DFT results

formula & space group & functional & result \\
\hline
CrAsTe & No. 29 & r2SCAN meta-GGA & per-atom electron population of the occupied Cr(3d) states 4.8; DOS-weighted average of E − E$_{VBM}$ over occupied Cr 3d states -1.77 eV; per-atom electron population of the occupied As(4s) states 1.7; DOS-weighted average of E − E$_{VBM}$ over occupied As 4s states -10.29 eV; per-atom electron population of the occupied As(4p) states 3.7; DOS-weighted average of E − E$_{VBM}$ over occupied As 4p states -2.39 eV \\
La$_{6}$AgAl & No. 139 & r2SCAN meta-GGA & worst-axis resistivity scaling figure of merit ρ$_{0}$ × λ 24.7 ×10⁻¹⁶ Ω m² \\